Calculated properties

aqueous equilibrium [VOF3(OH)(H2O)]⁻ ⇌ [VO2F3]²⁻ + H2O + H⁺ | r2SCAN-D4/SMD//B3LYP-D4 with no outer waters and a literature proton hydration energy (remark: the same calculation in ωB97M-V/SMD missed its lab check; the method's mean absolute error on like measurements is 4.0 log units) | acid ionization constant (pK_a) at 25 °C: 6.8
In-Ga-Zn oxide (amorphous, 1:2:1 metal atomic ratio), Ga atom (bonded to 5 O; 3.10 Å from the defect) at an O vacancy (charge 0; the missing O was bonded to 2 Ga and 1 Zn; nearest metals Zn at 1.6 Å, Ga at 1.6 Å, Ga at 1.6 Å, Ga at 3.1 Å and Ga at 3.3 Å) | DFT-r2SCAN (remark: such values missed their lab check; a learned potential made the glass) | NQCC C_Q for Ga-71: -11.1 MHz | EFG tensor asymmetry: 0.20
cluster of 2 Cu atoms on Si(111) terminated by a single H on each top Si atom, unreacted with the surface | r2SCAN+rVV10 (remark: this method missed its lab check; rests on an intact structure that is metastable against reacting with the surface) | energy of the heaped or upright form less the flat-lying form: 0.22 eV
pristine (111) facet of Au, ordered monolayer of the thiol C11H24S (R-SH → RS* + ½ H2, R = undecyl), areal density 5.49 nm⁻², 2-molecule supercell | rev-vdW-DF2 (remark: not checked against measurements; without the metal adatoms that real thiolates bind; without the herringbone reconstruction) | average reaction energy per adsorbate (uncoated surface and gas as reference, negative = favourable): -1.27 eV | area-normalized reaction energy with respect to the uncoated substrate and the vapor (negative values favorable): -7.0 eV/nm²
a-Al2O3 with an OH site density of 7.2 sites/nm², bis(ethylcyclopentadienyl)ruthenium adsorbed on a full inhibitor layer of bis(dimethylamino)dimethylsilane (bound by SiMe2(NMe2)2 + H* → SiC4H12N* + C2H7N; 1.8 per nm²), 1.11 nm² of surface per supercell | r2SCAN+rVV10 (remark: not checked against measurements; one patch of a glass that a learned potential made; the slab has a lower form) | molecular adsorption energy (negative if bound): -0.71 eV
SiF2* decomposition to SiF* + F* on the Si termination of C49-TiSi2(021) in the a < c < b cell setting | optB88-vdW//rev-vdW-DF2 (remark: the same calculation in rev-vdW-DF2 missed its lab check) | activation energy (Ea) relative to the adsorbed reactant state: 0.84 eV | apparent activation barrier, referenced to the gas-phase reactant: -1.02 eV
the (11-25) twin boundary in WC-type MoP | DFT-r2SCAN (remark: not checked against measurements; may not be converged) | work of separation of the interface: 2.76 J/m^2
gas-phase reaction Al(Me-amd)(CH3)2 → Al(CH3)3 + CH3NCNCH3, Me-amd: N,N'-dimethylacetamidinate | ωB97M-V//PBE0-D3(BJ) (remark: not checked against measurements) | 298 K enthalpy of reaction: 268.8 kJ mol⁻¹
a-SiO2 with an OH site density of 4.1 sites/nm², MoCl5 adsorbed on a full inhibitor layer of bis(dimethylamino)dimethylsilane (bound by SiMe2(NMe2)2 + H* → SiC4H12N* + C2H7N; 2.1 per nm²), 1.45 nm² of surface per supercell | r2SCAN+rVV10 (remark: not checked against measurements; one patch of a glass that a learned potential made; the slab has a lower form) | molecular adsorption energy (negative if bound): -0.99 eV
h-BN-like AlN with 16.7% La substitution on the cation sublattice, layers constrained to be planar, wz (0001) in-plane lattice, ε∥ = +2%, 1 SQS, Al40La8N48 | r2SCAN+rVV10 (remark: not checked against measurements) | unit-cell edge length a: 3.310 Å | unit-cell parameter c: 4.864 Å
the reaction cyclo[CH2CH2CH2CHCH]* → cyclo[CH2CH2CHCHCH]* + H* on Mo(110) | rev-vdW-DF2 | TS C···H distance (bond cleavage): 1.54 Å | abs(ν_imag) at the TS, rigid slab: 954 1/cm | q_Bader(ads) at the TS: -0.91 e | E_ZPE(TS) − E_ZPE(IS): -0.17 eV
hydroxylated monoclinic ZrO2(-111) facet bearing 4.5 bridging OH groups per square nanometer, reaction O-H* + Ru(EtCp)2 → O-Ru(EtCp)* + EtCpH (Ru(EtCp)2 = bis(ethylcyclopentadienyl)ruthenium) at a full inhibitor layer of (dimethylamino)trimethylsilane (bound by SiMe3(NMe2) + H* → SiC3H9* + C2H7N; 3.0 per nm²), less one molecule per cell,, 1.33 nm² of surface per supercell | r2SCAN+rVV10 | atoms-in-molecules (AIM) charge of the reacting O atom at the transition state: -1.16 e | atoms-in-molecules (AIM) charge of the reacting H atom at the transition state: 0.36 e | atoms-in-molecules (AIM) charge of the reacting Ru atom at the transition state: 0.86 e | atoms-in-molecules (AIM) charge of the reacting C atom at the transition state: -0.19 e
CaF2 (calcium difluoride) (#225), CaF2-type, under pure shear stress on (001) along [100] | DFT-r2SCAN (remark: not checked against measurements; in r2SCAN an instability sets in before the peak) | γ_eng at τ_peak: 42 %
substrate-free HfO2 film with a thickness of 2 cation layers, cut parallel to the (001) plane of the polar Pca21 crystal, 26 Å² surface cell, each face with 2 O replaced at 2 F per O, polar along [001], faces identified by polarization as cut | r2SCAN on r2SCAN+rVV10 geometries (remark: not checked against measurements; the film left that phase as it relaxed, and what it became depends on the search; rough, as the bare film leaves this phase) | ΔE per O → 2 F exchange vs. the bare slab (HF in, H2O out, negative if favorable): -2.486 eV
CH3CH2CH2C adsorbed on Si-terminated HfSi(210) (axes b < c < a) | rev-vdW-DF2 | Bader net charge Q_ads: -1.49 e | adsorbate-induced work function change, one adsorbate per 1.07 nm²: -0.25 eV | wavenumber of the stiffest harmonic adsorbate mode: 3008 1/cm
polar orthorhombic (Pca21) Hf0.5Zr0.5O2 with Ga on 6.25% of the cation sites and compensating vacancies on 1.56% of the O sites, (111) film at +2% biaxial strain, one quasi-random Hf15Zr15Ga2O63 cell, uniform polarization reversal with the polar and spacer layers swapping roles | r2SCAN+rVV10 | anion switching displacement relative to the cations (mean): 0.402 Å | average dynamical charge per anion along the switching path: -1.96 e